Calculated properties

We ran r²SCAN+rVV10 on a (11-20) slab of hexagonal CsVCl3 (P6_3/mmc) (10.8 Å slab) (remark: not the ground state) and found that its highest spin magnetic moment among all atomic sites is 2.622 Bohr magnetons.

When Pt replacing Cu in Pd5AuCu2 (I4/mmm) (1 out of 8) is calculated with PBEsol, the substitution energy is 0.12 eV.

When ordered Cd0.5Hg0.5O (R-3m) is calculated with TPSS, the calculated minimum direct band gap is 0.548 eV.

When As replacing S in Zr3SSe4Te (P3m1) (1 out of 4) is calculated with vdW-DF2 (remark: doubtful: it includes the strain energy of another functional's geometry), the substitution energy is 2.21 eV.

When a (11-20) slab of ordered Mg0.25Zn0.75Te (P3m1) (10.8 Å slab) is calculated with r2SCAN, the IP is 5.64 eV.

When BeHg3Te2S2 (Cmm2) is calculated with r2SCAN, the enthalpy of formation is -0.31 eV atom⁻¹.

When Sc3PdAl3Si2 (P31m) is calculated with r2SCAN, the N(E) within ~0.4 eV of E_F is 0.401 states/eV per atom.

When a neutral native Al interstitial in YGa4Al (Pmma) (periodic cell with 48 atoms) is calculated with HISS, the N(E) within ~0.4 eV of E_F is 0.289 states/eV per atom.

When a (001) slab of LiScSi2O6 clinopyroxene (C2/c) (7.5 Å slab) is calculated with HISS, the electron affinity χ is 2.50 eV.

When a (001) slab of LaBi2Sb2 (Cmcm) (7.1 Å slab) is calculated with PBEsol, the average nearest-neighbor distance is 3.149 Å, the separation of the film's two opposite outermost atomic planes is 4.972 Å and the separation of the closest pair of atoms is 3.052 Å.

When ordered Cd0.8Hg0.2S0.4Te0.2Se0.4 (Cm) is calculated with PET-OMAD-S (machine-learned potential), the polycrystalline transverse sound velocity is 1.592 km/s and the Debye temperature derived from elastic moduli is 176.1 K.

When Sn replacing Cd in Ba2Cd (I4/mmm) (1 out of 9) is calculated with r2SCAN, the substitution energy is -1.06 eV.

We ran HSE06 on a neutral N vacancy (site 2 of 2) in ScHf5N6 (C2/m) (36-atom cell, from the pure elements) (remark: doubtful: it includes the strain energy of another functional's geometry) and found that its ΔE_f is 3.44 eV.

We ran PBEsol on In5PAs4 (Imm2) and found that its Hill shear modulus is 27.92 GPa, its VRH Young's modulus is 72.33 GPa, its ν_VRH is 0.295, its empirical Vickers hardness estimate is 4.216 GPa, its longitudinal wave velocity of the polycrystalline aggregate is 4.192 km/s and its polycrystalline transverse sound velocity is 2.260 km/s.

When a (010) slab of Ca2AlSi (Amm2) (15.5 Å slab) is calculated with HSE06, the calculated bandgap energy is 0.00 eV.

We ran SCAN on Pb replacing Zr (8-fold site) in Zr5Ge3O (P-31m) (1 out of 30) (remark: doubtful: it includes the strain energy of another functional's geometry) and found that its substitution energy is 3.74 eV.